compound  space group  system  theory  result
monoclinic ThSiO<sub>4</sub>  P2<sub>1</sub>/c  -  r²SCAN  total magnetic moment per atom 0.00 μB per atom
LaPtGe2  Cmcm  -  r²SCAN  r2SCAN plasma frequency 4.38 eV; r2SCAN resistivity of a square wire of width 8 nm at 300 K 36.6 μΩ cm; phonon contribution to the resistivity at 77 K (Ziman formula, r2SCAN meta-GGA) 5.76 μΩ cm; phonon-limited temperature coefficient of resistivity α (r2SCAN, 300 K) 0.349 % per K; τ<sub>Drude</sub> (300 K, r2SCAN) 8.6 fs; maximum-to-minimum directional resistivity ratio from the r²SCAN functional 2.75
orthorhombic tin oxide (Sn<sub>2</sub>O<sub>3</sub>)  Pmn2<sub>1</sub>  -  r²SCAN  high-frequency dielectric constant 5.61
monoclinic rubidium copper hydride (RbCuH<sub>2</sub>)  C2/c  temperature: 600, doping: 21  r2SCAN with spin-orbit coupling  m*<sub>cond</sub> (n-type, n = 10²¹ cm⁻³, T = 600 K) 0.53 m_0; maximum n-type power factor at 600 K (τ = 10 fs) 16.5 μW/(cm K²); doping-optimised n-type power factor along the most favourable axis at 600 K for a 10 fs scattering time 25.8 μW/(cm K²); conductivity effective mass m*<sub>c</sub> at 600 K for a hole concentration of 10²¹ cm⁻³ 1.75 m_0; power factor S²σ at optimal hole doping at 600 K for a relaxation time of 10 fs 44.7 μW/(cm K²); maximum p-type power factor along the best axis at 600 K (τ = 10 fs) 126.8 μW/(cm K²)
Pt2Se5Br4  P2/m  -  r2SCAN+D4  total magnetic moment per atom 0.00 μB per atom
tetragonal sodium palladium hydride (Na<sub>2</sub>PdH<sub>2</sub>)  I4/mmm  -  r²SCAN  mass density 3.69 g/cm3; energy above the convex hull of competing phases -38 meV per atom; cohesive energy 2.51 eV atom⁻¹; electronic density of states at the Fermi level N(E<sub>F</sub>) 0.07 per eV per atom
trigonal sodium gallium nitride (Na<sub>2</sub>Ga<sub>3</sub>N<sub>3</sub>)  P3m1  -  r²SCAN  ΔE<sub>f</sub> -0.40 eV atom⁻¹
monoclinic Hf<sub>3</sub>GeO<sub>8</sub>  P2/c  -  r²SCAN  r2SCAN electronic dielectric constant 4.57
LiCuS  P4/nmm  -  r²SCAN  total magnetic moment per atom 0.00 μB per atom
cubic ordered Fe<sub>3</sub>Ge<sub>0.5</sub>Si<sub>0.5</sub>  Fm-3m  -  r²SCAN  mass density 7.55 g/cm3; energy above the convex hull of competing phases 4 meV per atom; cohesive energy 4.70 eV atom⁻¹; electronic density of states at the Fermi level N(E<sub>F</sub>) 0.39 per eV per atom
HfNI  Pmmn  -  rev-vdW-DF2  mean atomic volume 23.9 Å³/atom
monoclinic KNa<sub>2</sub>B<sub>3</sub>O<sub>6</sub>  C2/c  -  r²SCAN  mass density 2.47 g/cm3; energy above the convex hull of competing phases 17 meV per atom; cohesive energy 5.65 eV atom⁻¹
CuZr3Te6  P21/m  -  r²SCAN  signed spin polarisation of the current (majority +, minority −) 0.0 %; minimum directional plasma frequency 0.48 eV; largest plasma energy ħω_p along any direction 2.55 eV; ρ<sub>0λ</sub> 68.6 10⁻¹⁶ Ω m²; resistivity × electron MFP, best axis 25.5 10⁻¹⁶ Ω m²; resistivity scaling figure of merit ρ<sub>0</sub> × λ (worst axis) 485.8 10⁻¹⁶ Ω m²
HgICl  Pmc21  -  r2SCAN+D4  total magnetic moment per atom 0.00 μB per atom
cubic manganese arsenide (Mn<sub>3</sub>As<sub>2</sub>)  Pn-3m  -  r2SCAN+rVV10, averaged at 300 K  average hole effective mass 1.30 m_0
cubic CaLuPd<sub>2</sub> intermetallic  Fm-3m  -  r²SCAN  r2SCAN electron-phonon resistivity at 300 K in the lowest-resistivity direction 7.17 μΩ cm; maximum-to-minimum directional resistivity ratio from the r²SCAN functional 1; phonon contribution to the resistivity at 77 K (Ziman formula, r2SCAN meta-GGA) 1.54 μΩ cm; phonon-limited temperature coefficient of resistivity α (r2SCAN, 300 K) 0.343 % per K; τ<sub>Drude</sub> (300 K, r2SCAN) 17.3 fs; r2SCAN plasma frequency 6.28 eV